Computed values

Task: estimate the DFT-r2SCAN result for BiHf6Pt (space group #200).
Answer: density of states at the Fermi energy including spin-orbit interaction 0.65 per eV per atom